Calculated properties

Formula & Symmetry & Case & Theory & Remark & Result & expt. \\
\hline
Cr3Si (trichromium silicide) & Pm-3n, No. 223 & no spin & r2SCAN meta-GGA & - & crystal density 6.80 g/cm³; cohesion energy 3.94 eV atom⁻¹; N(EF) 0.643 per eV per atom & Cr3Si (A15, Pm-3n): density 6.52 g/cm³ (pycnometric) \\
NbP(001) [I41md]/PbSe(100) [Fm-3m] interface & - & - & r2SCAN+rVV10 with HSE06 band edges & this method failed a lab check: a barrier's change between two metals on one substrate & Schottky barrier height for holes 0.179 eV & - \\
Tl2O(0001) [R-3m] covered by InAs(110) [F-43m] & - & - & r2SCAN+rVV10 with HSE06 band edges & - & VBO (InAs − Tl2O) 0.265 eV; CBO (InAs − Tl2O) -0.408 eV & - \\
AlSb(100) [F-43m] covered by KCl(100) [Fm-3m] & - & - & r2SCAN+rVV10 with HSE06 band edges & - & VBO (KCl − AlSb) -4.03 eV; CBO (KCl − AlSb) 1.01 eV & - \\
Ir(110) [Fm-3m]/Rh(110) [Fm-3m] interface, coincidence cell 2 & - & - & r2SCAN+rVV10 & - & work of separation 6.77 J m-2; smallest cross-interface atomic separation 2.69 Å; ΔΦ (Ir relative to Rh) 0.564 eV & - \\
In0.6875Al0.3125P/Zn0.4375Cd0.5625S on Ge(110) & - & - & HSE06+SOC & - & VBO (In0.6875Al0.3125P − Zn0.4375Cd0.5625S) 1.01 eV; calculated band gap Eg of In0.6875Al0.3125P 2.00 eV; calculated band gap Eg of Zn0.4375Cd0.5625S 2.50 eV & - \\
Al(100) [Fm-3m]/BaNbO3(100) [Pm-3m] interface & - & - & r2SCAN+rVV10 & - & work of separation 1.78 J m-2; smallest cross-interface atomic separation 2.04 Å; ΔΦ (Al relative to BaNbO3) 1.98 eV & - \\
C(100) [Fd-3m] covered by BiVO4(010) [C2/c] & - & - & r2SCAN+rVV10 with HSE06 band edges & - & VBO (BiVO4 − C) -1.96 eV; CBO (BiVO4 − C) -4.13 eV & - \\
monolayer MoSSe (Se side down) on NbN(100) & - & - & r2SCAN+rVV10 & - & unrelaxed work of adhesion 0.931 J m-2; sheet-to-surface distance 2.88 Å; work function Φ of the contact 3.19 eV; vacuum level with the sheet relative to that without it 1.54 eV & - \\
Be8Zn2Li3B3O16 (100) surface & Pc, No. 7 & - & r2SCAN meta-GGA & - & surface energy per unit area 1.1 J m-2 & - \\
BiZr2Sc & P4/mmm, No. 123 & - & r2SCAN+rVV10 & - & crystal density 7.99 g/cm³; energy relative to competing phases 151 meV/atom; cohesion energy 5.00 eV atom⁻¹; N(EF) 0.99 per eV per atom & - \\
Ga2ZnGeP4 & I-42m, No. 121 & - & r2SCAN meta-GGA & - & net spin moment 0.0 μB/atom & - \\
LiBr(100) [Fm-3m]/Si3Ge(110) [P-4m2] [diamond structure (100)] interface & - & - & r2SCAN+rVV10 & - & work of separation 0.389 J m-2; smallest cross-interface atomic separation 2.84 Å; interface dipole barrier -0.00387 eV & - \\
Na2FeAlO4 & P41 & - & r2SCAN+U & - & volume per atom 13 Å3/atom & - \\
SrCl2(111) [Fm-3m]/KBiS2(10-14) [R-3m] interface, coincidence cell 2 & - & - & r2SCAN+rVV10 & - & work of separation 0.284 J m-2; smallest cross-interface atomic separation 2.99 Å; interface dipole barrier 0.487 eV & - \\
SrSn(001) [Cmcm]/KCl(100) [Fm-3m] interface & - & - & r2SCAN+rVV10 with HSE06 band edges & this method failed a lab check: a barrier's change between two metals on one substrate & Schottky barrier height for electrons 1.63 eV; Schottky barrier height for holes 4.97 eV & - \\